Calculated properties

HSE06 predicts that Ca4Zn4AsP3H4 [Cm] (remark: doubtful: it includes the strain energy of another functional's geometry) has an E_mix (ref. CaZnPH and CaZnAsH, both P63mc) of 1.619 meV per atom.